DFT results

Q: What does r²SCAN give for ZrAuCd in P6₃/mmc?
A: The K0 is 126 GPa.